DFT results

[DFT-r2SCAN] orthorhombic La-Co-Al compound LaCoAl (No. 57): average La Bader charge = 1.10 e, average Co Bader charge = -1.83 e, average Al Bader charge = 0.73 e